## indium gallium zinc oxide (P2/m, no. 10), O vacancy defect (Vac_O), ordered cation arrangement, at the O site with 1 Ga and 3 In nearest neighbours, mean distance 2.15 Å, net magnetization 0 μB in charge state +2 and 1 μB in charge state +1, metastable structure in charge state +1
HSE06 + one-dimensional multiphonon theory results
remark: one charge is never the lowest (negative U); from an extrapolated curve; such values missed their lab check badly, and real capture can be far faster
direct multiphonon capture cross-section at 150 K (electron capture at charge +2): 5.1e-14 cm²